{"formula": "MFM capacitor at V = 0 (film: Pca21 Hf0.5Zr0.5O2 (001), both electrodes: Pt (111))", "case": "8 cation planes thick, ordered alloy, fcc Pt strained to fit the film, abrupt single-domain model, polarization counted from cubic fluorite, at the interface that the polarization points toward", "xc": "r2SCAN+rVV10", "remark": "not checked against measurements; the electrode is strained by up to 5.7%; an electrode reconstructed", "N_contacts/A for Zr(film)–Pt(electrode) [per nm²]": 15.1, "shortest Zr(film)–Pt(electrode) distance [Å]": 2.97, "mean contact distance d(Zr_film–Pt_electrode) [Å]": 3.01}
{"formula": "gaseous Co(allyl)(CO)3", "case": "name: (allyl)tricarbonylcobalt", "xc": "r2SCAN-D4//ωB97X-D3(BJ)", "remark": "not checked against measurements", "vertical detachment energy (VDE) of the structurally rearranged anion [eV]": 2.15}
{"formula": "CH3C(C)CHC(C)CH3* + O* → CH3C(C)CHC(C)CH2* + OH* on Ru(0001)", "xc": "harmonic transition-state theory on r2SCAN+rVV10//rev-vdW-DF2", "remark": "the same calculation in rev-vdW-DF2 missed its lab check on barriers; the barrier may be too low, as DFT didn't follow the whole path", "log₁₀(k1/s⁻¹), forward step, per site with θ = 1 for each adsorbed reactant, T = 200 °C": -5.7, "log₁₀(k1/s⁻¹), forward step, per site with θ = 1 for each adsorbed reactant, T = 300 °C": -2.4, "log₁₀(k1/s⁻¹), forward step, per site with θ = 1 for each adsorbed reactant, T = 400 °C": -0.1, "log10 of the reverse rate constant in s⁻¹ at 300 °C, per site at unit coverages": 4.2}
{"formula": "layered hexagonal (held flat) GaN with Zn on 2.08% of the cation sites and O on 2.08% of the anion sites", "case": "stress-free, one quasi-random Ga47ZnN47O cell", "xc": "r2SCAN+rVV10", "effective coordination number of gallium": 3.5, "mean Ga bond length [Å]": 1.934, "effective coordination number of zinc": 3.4, "mean Zn bond length [Å]": 1.990, "effective coordination number of nitrogen": 3.5, "mean N bond length [Å]": 1.934}
{"formula": "(0001)-oriented 4H-SiC whose topmost Si atoms each carry one OH", "case": "bis(ethylcyclopentadienyl)ruthenium adsorbed, A = 0.98 nm², P = 10 Pa", "xc": "transition-state theory on HSE06-D3(BJ)//r2SCAN+rVV10", "remark": "not checked against measurements; on the hexagonally stacked one of this polytype's two terraces", "lg θeq for molecular adsorption at 250 °C, with no reactions considered": -6.4}
{"formula": "dissociation of an isolated BCl2(NH2) molecule into BCl(NH2) and Cl⁻ upon capture of a free electron", "xc": "ωB97M-V//ωB97X-D3(BJ)", "remark": "not checked against measurements", "Eth (thermochemical, 0 K) [eV]": 1.68}
{"formula": "gas-phase atomization of BS to B + S", "xc": "ωB97M-V//ωB97X-D3(BJ)", "remark": "not checked against measurements", "BDE at 0 K [eV]": 5.73}
{"formula": "gaseous MoFCl4", "case": "name: tetrachlorofluoromolybdenum", "xc": "ωB97M-V//ωB97X-D3(BJ)", "Mo 4d character of the added electron's orbital in the geometry-optimised anion [%]": 65, "Cl 3p character of the added electron's orbital in the geometry-optimised anion [%]": 24, "F 2p character of the added electron's orbital in the geometry-optimised anion [%]": 7, "proportion of the added electron's orbital lying outside the occupied shells of the free atoms at the optimized anion geometry [%]": 4, "root-mean-square (RMS) radius of the orbital occupied by the extra electron in the geometry-optimized anion [Å]": 1.6}
{"formula": "solid C8H20GeN2O2 (SMILES CN(C)CC[O][Ge][O]CCN(C)C)", "case": "molecular solid, space group P212121, 8 formula units in the primitive cell", "xc": "rev-vdW-DF2", "d_avg(Ge–O) [Å]": 1.911, "shortest non-bonded Ge...H distance between molecules [Å]": 2.94, "shortest intermolecular hydrogen–hydrogen contact distance [Å]": 2.16, "shortest non-bonded O...H distance between molecules [Å]": 2.49}
{"formula": "orthorhombic Pca2_1 Hf0.5Zr0.5O2 with Gd and Ga on 3.12% and 3.12% of the cation sites and compensating V_O on 1.56% of the O sites", "case": "relaxed lattice parameters and positions (zero stress), one Hf15Zr15GdGaO63 SQS, no configurational averaging", "xc": "r2SCAN meta-GGA", "remark": "not checked against measurements", "Hill average of the bulk modulus, KH [GPa]": 205, "VRH shear modulus [GPa]": 98}
{"formula": "bare (001) face of TiSi2 in the C54 structure (Strukturbericht notation)", "case": "MoO2Cl2 adsorbed on a full inhibitor layer of aniline (bound by aniline → C6H6N* + H*; 4.5 per nm²), less one molecule per cell,, supercell area of 1.57 nm²", "xc": "transition-state theory on rev-vdW-DF2//r2SCAN+rVV10", "remark": "not checked against measurements; the slab has a lower form; with estimated vibrations", "Arrhenius activation energy Ea,des for desorption of the intact molecule, T = 400 °C [eV]": 0.94, "log10 of the molecular desorption rate constant in s⁻¹ at 250 °C": 10.2, "log10 of the molecular desorption rate constant in s⁻¹ at 400 °C": 12.2}
{"formula": "F-terminated Si(100)-(2×1) (one F per dimer atom)", "case": "etch step (*Si)2(*SiF)SiF + HF(g) → (*Si)2SiF2 + *SiHF (HF breaking the Si-Si dimer bond; biaxially strained by +2%), in-plane cell area of 1.23 nm²", "xc": "r2SCAN+rVV10", "ZPE correction to the activation energy from the adsorbed state [eV]": -0.07, "change in zero-point energy from the separated reactants to the transition state [eV]": -0.01, "zero-point contribution to the adsorption energy of the reactant [eV]": 0.06, "ZPE correction to the reaction energy (separated reactants → product) [eV]": 0.04}
{"formula": "encounter complex in the gas-phase protolytic reaction of AlCl3 with HCOOH yielding Al(HCOO)Cl2 and HCl", "case": "total electron spin 0", "xc": "ωB97X-D3(BJ)", "Al–Cl separation for the bond that undergoes scission in the reaction [Å]": 2.16, "Mayer bond index of the Al-Cl bond that the reaction cleaves": 0.96, "H–O separation for the bond that undergoes scission in the reaction [Å]": 1.01, "Mayer bond index of the H-O bond that the reaction cleaves": 0.84, "aluminum–oxygen distance for the bond that the reaction forms [Å]": 1.88, "Al-O MBO (bond formed on reaction)": 0.61}
{"formula": "tetragonal P42/nmc Hf0.5Zr0.5O2 with Mg substituting 3.12% of the cation sites and charge-compensating vacancies on 1.56% of the O sites", "case": "film constrained in plane to the (001) net of the polar phase, biaxially strained by 0%, own lowest-energy orientation, alloy modeled by one Zr16Hf15MgO63 SQS", "xc": "HSE06 on r2SCAN+rVV10 geometries", "remark": "the same calculation in r2SCAN+rVV10 missed its lab check", "energy referenced to the polar Pca21 film [meV per formula unit]": 44.0}
{"formula": "bare NiAl(110) versus amorphous SiO2 with 4.1 OH per nm²", "case": "initial uptake of HfCl4 after the inhibitor aniline (100 Pa; a layer with a one-molecule gap in each cell wherever it stays), gas-phase precursor at a pressure of 10 Pa", "xc": "transition-state theory on r2SCAN+rVV10 (no better than guessing on published processes)", "remark": "this method missed its lab check on sticking probabilities; first steps on ideal surfaces, not a film's selectivity; one patch of a glass that a learned potential made; the limits are for a further step that takes 1 s or no time; the slab has a lower form; this approach missed its lab check on selectivity; uptake on NiAl(110) is rough", "lower-bound estimate of the decadic logarithm of the uptake-rate ratio of NiAl(110) to SiO2 at 150 °C": -9.9, "lower-bound estimate of the decadic logarithm of the uptake-rate ratio of NiAl(110) to SiO2 at 250 °C": -11.1, "lower-bound estimate of the decadic logarithm of the uptake-rate ratio of NiAl(110) to SiO2 at 350 °C": -11.9, "log10 of the NiAl(110)/SiO2 uptake rate ratio, upper limit, at 150 °C": -3.2, "log10 of the NiAl(110)/SiO2 uptake rate ratio, upper limit, at 250 °C": -3.3, "log10 of the NiAl(110)/SiO2 uptake rate ratio, upper limit, at 350 °C": -3.2}
{"formula": "Hf0.75Zr0.25O2, polar orthorhombic phase (Pca21)", "case": "fully relaxed (zero stress), one Hf24Zr8O64 SQS realization, single ferroelectric domain, Voigt axes 1 ∥ long lattice vector and 3 ∥ P counted from fluorite", "xc": "DFT (PBEsol)", "remark": "not checked against measurements", "piezoelectric tensor component d33 [pm/V]": -2.1, "piezoelectric tensor component d31 [pm/V]": -2.5, "piezoelectric tensor component d32 [pm/V]": -2.1, "piezoelectric tensor component d15 [pm/V]": -2.6, "piezoelectric tensor component d24 [pm/V]": 7.9, "d33,f (clamped film, along c) [pm/V]": -3.61}
{"formula": "a-InGaZnO4 surface, no adsorbates", "case": "etch step (*Cl)(*O)2ZnCl → the surface without it + ZnCl2(g) (ZnCl2 leaving; once the site has reacted with 2 HCl), cell area 1.16 nm²", "xc": "ωB97M-V//r2SCAN+rVV10", "remark": "not checked against measurements; one patch of a glass that a learned potential made; the products lie above the transition state; the saddle covers only part of the step", "activation barrier [eV]": 0.00}
{"formula": "NiSi", "sg": "Pmmn", "case": "lattice parameters a < b < c", "xc": "PBEsol + Boltzmann transport with electron-phonon scattering", "remark": "the same calculation in r2SCAN missed its lab check", "electron-phonon resistivity at 295 K along [100] [μΩ-cm]": 11.3, "phonon-limited electrical resistivity along b at 295 K [μΩ-cm]": 10.9, "c-axis phonon-limited resistivity at 295 K [μΩ-cm]": 6.83, "electron-phonon resistivity ρe-ph at 295 K (inverse of the orientationally averaged conductivity) [μΩ-cm]": 9.18, "λ_mfp at 295 K, from ρλ/ρe-ph [nm]": 14.0}
{"formula": "dissociation of an isolated GaF2(OH) molecule into GaF(OH) and F⁻ upon capture of a free electron", "xc": "CCSD(T)//ωB97X-D3(BJ)", "remark": "not checked against measurements", "Eth (thermochemical, 0 K) [eV]": 2.00}
{"formula": "gas-phase reaction Hf(OEt)4 + HF → HfF(OEt)3 + EtOH", "xc": "r2SCAN-D4//PBE0-D3(BJ)", "remark": "not checked against measurements; the saddle lies below the separated products; the reactants first form a complex; the barrier from the reactants' complex may be much higher", "one-step enthalpic barrier at 298 K, measured from the isolated reactants [kJ mol⁻¹]": -53.3}
{"formula": "Ca and Si co-doped wurtzite Al0.75Sc0.25N (4.17% and 4.17% of cation sites, respectively)", "case": "relaxed lattice parameters and positions (zero stress), one Al32Sc12Si2Ca2N48 SQS, no configurational averaging", "xc": "DFT-LDA", "remark": "not checked against measurements", "lattice constant a [Å]": 3.221, "c lattice parameter [Å]": 4.961}
{"formula": "2H-AlN", "case": "complex formed by oxygen at the nitrogen position and interstitial hydrogen, charge +1, spin 1/2, about Cs symmetry, nucleus: Al with 3 N at 1.87 to 1.89 Å, 1 H at 1.96 Å and 1 O at 1.98 Å, 1.96 Å from the atom with the most spin, mean of 2 alike", "xc": "PBEsol on HSE06 geometries", "remark": "this charge is never the stable one", "e²qQ/h of ²⁷Al [MHz]": 13.1, "site spin magnetisation (Voronoi-cell integration) [electrons]": 0.010}
{"formula": "gaseous [Zn(NEtMe)2]2", "xc": "PBE0-D3(BJ)", "shortest Zn-N distance, centre to ligand [Å]": 1.831, "largest Zn-N separation between central Zn and a ligand N [Å]": 2.048, "IAO atomic charge at the Zn center [e]": 1.37, "central-atom Zn charge from Bader charge analysis [e]": 1.10, "spacing between the two central atoms [Å]": 2.804}
{"formula": "bond scission of adsorbed CH3Cl that gives CH3* and Cl* on cobalt (0001)", "xc": "rev-vdW-DF2", "remark": "this method missed its lab check", "ETS − EIS, with the adsorbed reactant as initial state [eV]": 0.50, "TS energy vs. gas-phase reactant [eV]": 0.03}